DFT results

compound, space group, system, functional, mean density of states in a window of roughly ±0.4 eV centred on E_F [states/eV per atom], spin polarization ratio near the Fermi energy [%], maximum local spin moment [μ_B]
HfV, #221, spins parallel, GGA-PBEsol, 1.645, -10.72, 1.340